DFT results

orthorhombic Ni2AlAsO6 (Cmcm, orthorhombic); PBE+U; formation energy per atom -1.77 eV per atom
orthorhombic TaMo3S8 (tantalum molybdenum sulfide) (Imm2, orthorhombic); PBE+D3(BJ); formation energy per atom -1.04 eV per atom
monoclinic HfTa3C4 (hafnium tantalum carbide) (C2/m, monoclinic); DFT (PBE); formation energy per atom -0.76 eV per atom
monoclinic InAl2AsSb2 (Cm, monoclinic); MACE-MPA-0 (machine-learned potential); formation energy per atom -0.21 eV per atom